First-principles data

## trigonal NbWS₂Te₂ [P3m1, trigonal], uniaxial [112̄0] strain of +3%, laterally clamped
PBE+D3(BJ) results
mean nearest-neighbour (NN) spacing: 2.540 angstrom
shortest Te–neighbor distance in the first coordination shell: 2.720 angstrom
d_max from Te to its first coordination shell: 2.796 angstrom

## Ta8C5 [R-3m]
revPBE results
computed electronic band gap: 0.00 eV

## rhombohedral Hg₅S₃Te₂ [R3m, rhombohedral]
PET-OMat-S (machine-learned potential) results
stiffness matrix element C44: 12.27 GPa
Hill-averaged Poisson ratio: 0.346
speed of sound (longitudinal, polycrystalline): 2.830 km/s
speed of sound (shear waves, polycrystal): 1.374 km/s
elastic-constant Debye temperature T_D: 146.5 K

## CdHgTe2 [P3m1], -1% biaxial strain in the (0001) plane
Stillinger-Weber (force field) results
remark: without LO-TO splitting
top zone-centre optical mode: 200 1/cm

## monoclinic SiGeAs₂O [P2₁, monoclinic]
PBEsol results
electron effective mass m*: 0.31 mₑ

## cubic BST 50/50 [Fm3̄m, cubic]
LDA results
average volume per atom: 11.9 Å³ per atom

## trigonal PtOTe [P3m1, trigonal]
PBE results
formation energy from the elements: -0.23 eV/atom

## cubic Cd₃ZnS₄ [P4̄3m, cubic], pressurized to 3 GPa
PBE results
computed electronic band gap: 1.52 eV